Simulation summary

tetragonal MnFe₁₁Co₄Pd₂Ni₂ (space group No. 107)
functional: PET-OMat-S (machine-learned potential)
formation energy: 0.00 eV per atom

trigonal Al₃PAsSb (space group No. 156)
functional: DFT-r2SCAN
density: 3.541 g/cm³
mean distance to the nearest neighbour: 2.451 Å
lattice constant a: 4.081 Å
lattice constant c: 40.13 Å
mean distance from the Al site to its 4 nearest neighbours: 2.505 Å

trigonal ZnCd₅S₂Te₄ (space group No. 156)
functional: TASK
computed smallest direct gap: 1.498 eV

hexagonal LuAu₂ (space group No. 191), uniaxially strained by +3.6% along [0001], zero transverse strain
functional: r²SCAN+D4
density of states within about 0.2 eV of the Fermi level: 0.543 states/eV per atom
mean Fermi velocity: 6.353 10⁵ m/s
uniaxial stress, positive in tension: 3.925 GPa

hexagonal BaRh₃Cd₂ (space group No. 191)
functional: DFT-PBEsol
lowest optical phonon at the zone centre (negative if imaginary): -60.93 cm⁻¹

triclinic C₈H₂₆Al₂N₄ (space group No. 2), +1% equibiaxial strain in (001)
functional: r²SCAN+D3(BJ)-ATM
hole mass (harmonic mean over directions): 3.126 m_e
energy relative to the unstrained cell: 0.100 meV/atom
mean in-plane stress, positive in tension: 0.190 GPa

hexagonal SiS₂ (silicon disulfide) (space group No. 182)
functional: DFT-PBEsol
hole mass (harmonic mean over directions): 0.795 m_e

cubic V₇Ir (space group No. 229)
functional: DFT (LDA)
bulk modulus: 239 GPa